SrMo2(PO4)3 [No. 2] was studied in r2SCAN+U, where its stiffness matrix element C11 equals 88.8 GPa, its stiffness matrix element C12 equals 12.4 GPa, its stiffness matrix element C13 equals 50.1 GPa, its stiffness matrix element C22 equals 87.8 GPa, its stiffness matrix element C23 equals 51.7 GPa and its stiffness matrix element C33 equals 160 GPa.